{"compound": "bare amorphous InGaZnO4 substrate", "system": "surface Zn atom (bonded to 3 O, and to O of the adsorbate; 1.7 Å below the adsorbate-free surface's top heavy atom) beside intact adsorbed RuO4, θ = 0.86 nm⁻²", "method": "r²SCAN ΔSCF on r²SCAN+rVV10 geometries", "remark": "its lab check passed, but had no case like this; one small patch, and a learned potential made the glass; its calibration, in a metal, may not carry over", "Zn 2p3/2 BE (vs. E_vac of the adsorbate-free surface, one-point calibration to experiment) [eV]": 1027.74}